1. YbI2 (P-3m1): r²SCAN + spin-orbit coupling (remark: The undoped crystal's own electrons and holes change the coefficient by 10 μV/K or more up to 10¹⁹ per cm³ at 300 K, up to 10²¹ at 600 K and up to 10²¹ at 900 K, and the second set's often at heavier doping and lower temperature too. Those values, of which some even have their sign reversed, hang on the gap, and on giving electrons and holes the same relaxation time. r2SCAN usually makes a gap too narrow. HSE06 gives these bands a gap of 2.43 eV; The holes are so heavy that they may hop rather than move in bands, which the calculation assumes) undoped electrical conductivity over relaxation time along the a axis at 300 K 0.031 ×10¹⁸ per Ω m s, undoped electrical conductivity over relaxation time along the a axis at 600 K 3.1 ×10¹⁸ per Ω m s, undoped electrical conductivity over relaxation time along the a axis at 900 K 15 ×10¹⁸ per Ω m s, c-axis electrical conductivity per relaxation time σ/τ of the undoped material at 300 K 0.0052 ×10¹⁸ per Ω m s, c-axis electrical conductivity per relaxation time σ/τ of the undoped material at 600 K 0.42 ×10¹⁸ per Ω m s, c-axis electrical conductivity per relaxation time σ/τ of the undoped material at 900 K 1.5 ×10¹⁸ per Ω m s
2. orthorhombic AgNbO7Se2 (Cmcm, No. 63): r²SCAN + spin-orbit coupling (remark: The holes are so heavy that they may hop rather than move in bands, which the calculation assumes) 900 K thermoelectric power (TEP) without doping -836 μV K⁻¹
3. SiS2-type BeCl2: r²SCAN+rVV10 phonon cutoff frequency 709 1/cm, average phonon wavenumber 294 1/cm, Debye temp. (from avg. phonon frequency) 564 K, largest phonon band gap 85 1/cm, phonon zero-point energy EZP 54.7 meV per atom, specific heat at constant volume at 298 K 0.763 J g⁻¹ K⁻¹
4. SrYCuTeS2 (Cmcm): r²SCAN+rVV10 (remark: has imaginary modes; without LO-TO splitting) highest phonon wavenumber at q = 0 (without LO–TO splitting) 287 1/cm